Calculations on a shorted capacitor of wurtzite Al0.86Sc0.14N (0001) between Mo(111) electrodes (8 cation planes thick, ordered alloy with zigzag chains of the rarer cation, bcc Mo strained to fit the film, abrupt single-domain model) with RPBE on r2SCAN+rVV10 geometries (remark: not checked against measurements; the electrode is strained by up to 5.8%) yield an electric field across the film thickness (negative when opposing the polarisation) of -1.4 MV/cm.

Calculations on a shorted capacitor of polar (Pca21) Hf0.5Zr0.5O2 (111) between Ru(0001) electrodes (6 cation planes thick, ordered alloy, hcp Ru strained to fit the film, abrupt single-domain model, polarization counted from cubic fluorite, with W in place of all the outermost cations and 1 O added for each outermost cation at its top interface, polarized away from the top interface) with RPBE on r2SCAN+rVV10 geometries (remark: not checked against measurements; the film became distorted at an interface) yield an electric field across the film thickness (negative when opposing the polarisation) of 1.4 MV/cm.

Calculations on a short-circuited SrRuO₃/BaTiO₃/SrRuO₃ (001) capacitor with a tetragonal P4mm film and SrO-terminated electrodes (monodomain ferroelectric of 17 cation planes with TiO₂ terminations, biaxially strained by -2.2%, cubic-perovskite-type SrRuO₃ epitaxially strained to it, atomically sharp interfaces) with LDA on r2SCAN+rVV10 geometries (remark: not checked against measurements; sensitive to spin; a band edge is near the Fermi level in r2SCAN+rVV10, so carriers may spill into the film) yield an electric field across the film thickness (negative when opposing the polarisation) of -3.4 MV/cm.

Calculations on ferroelectric t-PbTiO₃(001) (P4mm) between (001)-oriented platinum plates with no voltage across them (13 cation planes thick, ending in PbO, fcc Pt strained to fit the film, abrupt single-domain model) with PBEsol on r2SCAN+rVV10 geometries (remark: not checked against measurements) yield an electric field across the film thickness (negative when opposing the polarisation) of -1.3 MV/cm.

Calculations on a short-circuited SrNbO₃/KNbO₃/SrNbO₃ (001) capacitor with a tetragonal P4mm film and SrO-terminated electrodes (17 cation planes with NbO₂ outermost, SrNbO₃ (Pm-3m perovskite) strained to the film's in-plane cell, sharp-interface monodomain model) with PBEsol on r2SCAN+rVV10 geometries (remark: not checked against measurements; sensitive to the k-mesh; carriers spilled into the film in r2SCAN+rVV10, so barriers and fields reflect a pinned band edge, not the interface; rough, as the potential in the film isn't linear) yield an electric field across the film thickness (negative when opposing the polarisation) of 0.3 MV/cm.

With PBEsol on r2SCAN+rVV10 geometries, we obtain for a short-circuited SrRuO₃/PbTiO₃/SrRuO₃ (001) capacitor with a tetragonal P4mm film and SrO-terminated electrodes (17 cation planes thick, ending in TiO2, cubic perovskite SrRuO3 strained to fit the film, abrupt single-domain model, with Sn in place of all the outermost cations at its top interface, polarized toward the top interface) (remark: not checked against measurements; sensitive to spin; a band edge is near the Fermi level in r2SCAN+rVV10, so carriers may spill into the film) an electric field across the film thickness (negative when opposing the polarisation) of -3.6 MV/cm.

With TASK on r2SCAN+rVV10 geometries, we obtain for a wurtzite AlN(0001) thin-film capacitor with its top and bottom Mo(110) electrodes shorted together (MFM stack with abrupt interfaces, single-domain FE of 10 cation layers, BCC molybdenum strained to the FE lattice) (remark: not checked against measurements) an electric field across the film thickness (negative when opposing the polarisation) of 3.1 MV/cm.

Calculations on a shorted capacitor of polar (Pca21) Hf0.5Zr0.5O2 (001) between Hf(0001) electrodes (8 cation planes thick, ordered alloy, hcp Hf strained to fit the film, abrupt single-domain model, polarization counted from cubic fluorite) with r2SCAN+rVV10 (remark: not checked against measurements; the electrode is strained by up to 5.1%) yield an electric field across the film thickness (negative when opposing the polarisation) of 2.2 MV/cm.

With RPBE on r2SCAN+rVV10 geometries, we obtain for a polar Pca2_1 ZrO₂(001) slab between the Ti faces of two TiN(111) electrodes shorted together (6 cation monolayers, rocksalt TiN epitaxially strained to the ferroelectric, atomically sharp interfaces, monodomain, P referenced to the Fm-3m fluorite phase) (remark: not checked against measurements; the film is so thin that its interfaces distort its middle; a band edge may be pinned at the Fermi level) an electric field across the film thickness (negative when opposing the polarisation) of -2.0 MV/cm.

Calculations on the CoAl(110)/w-GaN(0001)/CoAl(110) heterostructure under short-circuit boundary conditions (tFE = 8 cation layers, CoAl (CsCl type) strained to match the FE, single domain, abrupt metal/FE interfaces) with PBEsol on r2SCAN+rVV10 geometries (remark: not checked against measurements; sensitive to spin) yield an electric field across the film thickness (negative when opposing the polarisation) of 4.1 MV/cm.

Calculations on a shorted capacitor of tetragonal (P4mm) KNbO3 (001) between Au(001) electrodes (17 cation planes thick, ending in KO, fcc Au strained to fit the film, abrupt single-domain model) with RPBE on r2SCAN+rVV10 geometries (remark: not checked against measurements; a band edge is near the Fermi level in r2SCAN+rVV10, so carriers may spill into the film) yield an electric field across the film thickness (negative when opposing the polarisation) of -1.1 MV/cm.

Calculations on a shorted FeCAP made of (001)-oriented Pca21 HfO₂ and Ru(0001) electrodes (8 cation layers thick, hcp Ru strained to match the film, abrupt interfaces, single domain, polarization relative to cubic fluorite) with RPBE on r2SCAN+rVV10 geometries (remark: not checked against measurements; the electrode is strained by up to 6.4%) yield an electric field across the film thickness (negative when opposing the polarisation) of 1.1 MV/cm.